Computed values

Q: What does HSE06 hybrid DFT give for a silicon-on-zirconium antisite in reidite (zirconium orthosilicate)?
A: The triple donor level (3+/2+) above E_v is 0.78 eV, the triple donor level (3+/2+) below E_c is 5.19 eV, the transition level (2+/0) above E_v is 1.67 eV, the transition level (2+/0) below E_c is 4.31 eV, the acceptor level (0/−) above E_v is 4.45 eV and the acceptor level (0/−) below E_c is 1.53 eV.